We ran PET-OMat, by classical dynamics at 300 K on U2Si [C2/m] (temperature: 1200) and found that its αL(300 K) from MD with a universal MLIP is 7.5 ppm/K.

When KRh2GeP [Pnma] (temperature: 1200) is calculated with PET-MAD, by classical dynamics at 300 K, the αL(300 K) from MD with a universal MLIP is 19.5 ppm/K.

When TiFeCo2 [Fm-3m] (temperature: 1200) is calculated with PET-OMat, by classical dynamics at 300 K, the αL(300 K) from MD with a universal MLIP is 8.1 ppm/K.

When Sc3Ti2Pt3 [P63/mcm] (temperature: 1200) is calculated with PET-OMat, by classical dynamics at 300 K, the αL(300 K) from MD with a universal MLIP is 13.3 ppm/K.

We ran PET-MAD, by classical dynamics at 300 K on CsRbAl2Ti2O8 [P-4] (temperature: 1200) and found that its αL(300 K) from MD with a universal MLIP is 5.8 ppm/K.

When LaTa3WO12 [Pm] (temperature: 1200) is calculated with PET-MAD, by classical dynamics at 300 K, the αL(300 K) from MD with a universal MLIP is 6.3 ppm/K.

When Cs2TiW3O12 [R-3m] (temperature: 1200) is calculated with PET-MAD, by classical dynamics at 300 K, the αL(300 K) from MD with a universal MLIP is 6.8 ppm/K.